DFT results

r2SCAN run on a-InGaZnO (In:Ga:Zn = 1:1:2), O atom (bonded to 3 Zn; 2.76 Å from the defect) at interstitial H (charge +1; as a hydroxyl; nearest metals Zn at 2.3 Å, In at 2.5 Å, Zn at 2.6 Å, In at 2.7 Å and Zn at 3.2 Å) (remark: not checked against measurements; a learned potential made the glass; without the cell's charged background, about 0.2 eV higher per unit of positive charge; with the core hole its sign may differ) finished: initial-state ΔBE(O 1s) vs. the O mean in the defect-free film = -0.33 eV, change in the atom's initial-state O 1s binding energy on introducing the defect = 0.35 eV
r2SCAN run on amorphous InGaZnO4, O atom (bonded to 3 Ga; 2.99 Å from the defect) at an O vacancy holding two H (charge +2; as one H on metal and a hydroxyl; the missing O was bonded to 1 In, 1 Ga and 1 Zn; nearest metals Ga at 1.8 Å, In at 2.4 Å, Zn at 2.5 Å, Zn at 3.0 Å and Ga at 3.6 Å) (remark: not checked against measurements; a learned potential made the glass; without the cell's charged background, about 0.2 eV higher per unit of positive charge; with the core hole its sign may differ) finished: initial-state ΔBE(O 1s) vs. the O mean in the defect-free film = 0.77 eV, change in the atom's initial-state O 1s binding energy on introducing the defect = 0.03 eV
r2SCAN run on a-InGaZnO (In:Ga:Zn = 4:2:3), O atom (bonded to 3 In and 1 Zn; 3.35 Å from the defect) at interstitial H (charge -1; as a hydroxyl; nearest metals In at 2.6 Å, In at 2.8 Å, Zn at 2.8 Å, In at 2.9 Å and Zn at 3.0 Å) (remark: not checked against measurements; a learned potential made the glass; it may ionize in a larger cell; metals trap two of the electrons, and in HSE06 such forms are almost never as stable as charge +1; without the cell's charged background, about 0.2 eV higher per unit of positive charge; with the core hole its sign may differ) finished: initial-state ΔBE(O 1s) vs. the O mean in the defect-free film = 0.24 eV, change in the atom's initial-state O 1s binding energy on introducing the defect = -0.02 eV
r2SCAN run on a-InGaZnO (In:Ga:Zn = 3:1:2), O atom (of a hydroxyl; neighbours In at 2.15 Å (which has 6 O), In at 2.17 Å (6 O), Zn at 2.25 Å (5 O); H at 0.970 Å; 0.97 Å from the defect) at interstitial H (charge -1; as a hydroxyl; nearest metals In at 2.6 Å, In at 2.6 Å, Ga at 2.7 Å, Zn at 2.8 Å and In at 3.1 Å) (remark: not checked against measurements; a learned potential made the glass; it may ionize in a larger cell; metals trap two of the electrons, and in HSE06 such forms are almost never as stable as charge +1; without the cell's charged background, about 0.2 eV higher per unit of positive charge; with the core hole its sign may differ) finished: initial-state ΔBE(O 1s) vs. the O mean in the defect-free film = 0.77 eV, change in the atom's initial-state O 1s binding energy on introducing the defect = 0.67 eV